Simulation summary

| Crystal | Case | Functional | Remark | Result |
|---|---|---|---|---|
| amorphous Al<sub>2</sub>O<sub>3</sub> surface bearing 7.2 OH groups per nm² | reaction O-[C3H9Si]* + InMe3 → O-InMe2* + [C3H9Si]Me (InMe3 = trimethylindium) at a full inhibitor layer of (dimethylamino)trimethylsilane (bound by SiMe3(NMe2) + H* → SiC3H9* + C2H7N; 2.7 per nm²), 1.11 nm² cell, gas at 10 Pa | transition-state theory on ωB97M-V//r2SCAN+rVV10 | not checked against measurements; one patch of a glass that a learned potential made; the slab has a lower form; with estimated vibrations | log10 of the net rate per site in s⁻¹, ignoring competing reactions (150 °C) -13.4; log10 of the net rate per site in s⁻¹, ignoring competing reactions (250 °C) -11.0; log10 of the net rate per site in s⁻¹, ignoring competing reactions (350 °C) -9.4 |
| bare C54-TiSi2(001) | reaction C4H12NSi* → CH3* + C3H9NSi* at a full inhibitor layer of bis(dimethylamino)dimethylsilane (bound by SiMe2(NMe2)2 → SiC4H12N* + C2H6N*; 1.3 per nm²), 1.57 nm² cell | r2SCAN+rVV10 | the slab has a lower form | Si-C distance at the transition state (a bond that the reaction breaks) 2.24 Å; lower bound on the transition state's imaginary frequency 155 cm-1; zero-point correction to the activation barrier -0.06 eV |
| α-cristobalite SiO<sub>2</sub>(101) surface with 4.9 NH<sub>2</sub> groups per nm² | reaction N-H* + Ru(tmm)(CO)3 → N-Ru(CO)3(tmm·H)* (Ru(tmm)(CO)3 = tricarbonyl(trimethylenemethane)ruthenium), 1.63 nm² cell, gas at 10 Pa | transition-state theory on r2SCAN+rVV10 | this method missed its lab check on sticking probabilities; a lower path may exist; the slab has a lower form; the surface is metastable, as it has a lower form; with estimated vibrations | Arrhenius activation energy of the reaction from the adsorbed state (250 °C) 1.08 eV; log10 of the prefactor of the reaction from the adsorbed state in s⁻¹ (250 °C) 12.3; log10 of the rate constant of the reaction from the adsorbed state in s⁻¹ (250 °C) 1.9; log10 of the reverse rate constant in s⁻¹ (250 °C) 5.0; log10 of the forward rate per site in s⁻¹, ignoring the reverse reaction (250 °C) -6.4 |
| clean (100) surface of TiN | reaction Mo(CO)6 → Mo(CO)5* + CO* at a full inhibitor layer of butanoic acid (bound by nPrCOOH → C4H7O2* + ½ H2; 5.6 per nm²), less one molecule per cell,, 1.78 nm² cell, gas at 10 Pa | transition-state theory on r2SCAN+rVV10 | not checked against measurements; a product has no bond to the surface, and might desorb; from a constrained structure, not a true saddle; the product can fall back, so it assumes a further step that takes 1 s; with estimated vibrations | log10 of the net rate per site in s⁻¹, ignoring competing reactions (150 °C) -22.1; log10 of the net rate per site in s⁻¹, ignoring competing reactions (250 °C) -20.9; log10 of the net rate per site in s⁻¹, ignoring competing reactions (350 °C) -20.1 |